According to r2SCAN+rVV10, Ca/Ti co-substituted wurtzite Al$_{0.67}$Sc$_{0.33}$N with cation-site fractions of 2.08% Ca and 2.08% Ti (unstressed, one Al$_{30}$Sc$_{16}$TiCaN$_{48}$ SQS, +P to −P along the lowest unconstrained path located, 48 f.u. switched) has a volume per cation site at the transition state of 22.12 Å³, an axial ratio c/a of the saddle-point configuration of 1.247 and a calculated band-gap energy (at the transition state) of 1.81 eV.
According to HSE06-D3(BJ)//r2SCAN+rVV10, the reaction O-H* + Nb(OEt)5 → O-Nb(OEt)4* + EtOH (first ligand exchange) on hydroxylated α-Al2O3(0001), with 15.3 bridging OH per nm² (1.37 nm² cell) (remark: r2SCAN+rVV10 missed its lab check on barriers) has a reaction barrier with respect to the adsorbed initial state of 0.57 eV, a transition state energy E$_{TS}$ referenced to the non-interacting reactants of -1.51 eV and a reverse activation barrier E$_{a}$,r with respect to the adsorbed products of 0.59 eV.